Simulation summary

ordered Rb₀.₅K₀.₅O₃ [C2/m]
functional: r2SCAN shifted to the HSE06 gap
refractive index extrapolated to infinite wavelength: 2.05
electronic dielectric constant: 4.21
long-wavelength refractive-index anisotropy: 0.240
Δn at 589 nm: 2.670
lowest photon energy with direct absorption coefficient α$_{dir}$ ≥ 1 μm⁻¹: 1.40 eV
computed optical absorption onset relative to E$_g$: 0.03 eV

Pr2CuO4 [Cmce]
functional: r2SCAN meta-GGA
stiffness matrix element C$_{11}$: 250 GPa
stiffness matrix element C$_{12}$: 102 GPa
stiffness matrix element C$_{13}$: 104 GPa
stiffness matrix element C$_{22}$: 276 GPa
stiffness matrix element C$_{23}$: 105 GPa
stiffness matrix element C$_{33}$: 163 GPa

scheelite-type RbReO$_4$
functional: r2SCAN meta-GGA
average partial charge on rubidium by Bader partitioning: 0.91 e
average partial charge on rhenium by Bader partitioning: 2.94 e
average partial charge on oxygen by Bader partitioning: -0.96 e

Fe$_4$AuAl$_5$ [P4/mmm]
functional: r2SCAN meta-GGA
largest magnetic moment from the spin density integrated over an atomic sphere: 2.17 μB